Calculated properties

- clean Si-Co-Si trilayer-terminated CoSi2(111) with adsorbed NbCl5, coverage 0.91 per nm², reacted: split into NbCl3 (on Co and Si) and 2 × Cl (on Si), 2 Nb-Cl bonds opened: vdW-DF2 (remark: not checked against measurements; other products may be lower) reactive adsorption energy from the gas (negative if exothermic) -1.17 eV
- gaseous Sc(vinyl)3, name: trivinylscandium: ωB97M-V without VV10//ωB97X-D3(BJ) dipole moment 0.64 D
- a-Ga-Zn-O (cation ratio Ga:Zn = 1:2), Zn atom (bonded to 4 O; to 3 O without the defect; 1.81 Å from the defect) at an O vacancy (charge 0; the missing O was bonded to 4 Zn; nearest metals Zn at 1.7 Å, Zn at 1.8 Å, Zn at 2.0 Å, Zn at 3.1 Å and Zn at 3.3 Å): DFT-r2SCAN (remark: not checked against measurements; a learned potential made the glass; with the core hole its sign may differ) initial-state Zn 1s binding-energy shift (relative to its element's mean in the defect-free film) 0.67 eV, initial-state Zn 1s binding-energy shift (relative to the same atom without the defect) 0.24 eV
- Ta interstitial in a-Si3N4, most stable site in each amorphous cell, cell-averaged: HSE06 on r2SCAN geometries (remark: not checked against measurements; a learned potential made the glass; the guest binds to a flaw of the glass in some cells) transition level above valence band (+4/+3) 0.48 eV, transition level above valence band (+3/+2) 1.13 eV, transition level above valence band (+2/+1) 1.67 eV
- single V atom adsorbed on clean RuAl(110): RPBE (remark: the same calculation in r2SCAN+rVV10 missed its lab check on metal adatoms; functionals disagree on its spin) adsorption energy from the free atom (negative if bound) -4.496 eV
- cubic yttrium oxide, germanium–hafnium defect pair (Ge_Y–Hf_Y), charge -1, spin 1/2, on the Y site with 6 O at a mean 2.28 Å and the Y site with 6 O at a mean 2.28 Å, about C1 symmetry, nucleus: Hf with 6 O at 1.97 to 2.22 Å, part of the defect, 3.86 Å from the atom with the most spin: DD-PBE0 on HSE06 geometries (remark: the isotropic part lacks core polarization) isotropic ¹⁷⁷Hf hyperfine coupling a -0.80 MHz, axial ¹⁷⁷Hf hyperfine coupling b (A∥ = a + 2b) 0.06 MHz
- gaseous GeMe(NH2)2, name: diamido(methyl)germanium: binary-encounter-Bethe (BEB) theory on G0W0 levels//ωB97X-D3(BJ) (remark: not checked against measurements) electron energy at the peak of the ionization cross section 69 eV
- corundum (alumina), fluorine–fluorine defect pair (F_O–F_O), charge +1, spin 1/2, about C2 symmetry, nucleus: O with 4 Al at 1.86 to 2.03 Å, 1.86 Å from the atom with the most spin, mean of 2 alike: PBEsol on HSE06 geometries (remark: this charge is never the stable one) isotropic ¹⁷O hyperfine coupling a -70.2 MHz, axial ¹⁷O hyperfine coupling b (A∥ = a + 2b) -3.90 MHz, quadrupole coupling eQVzz/h of ¹⁷O 2.59 MHz, net spin on the atom (in its Voronoi cell) 0.037 electrons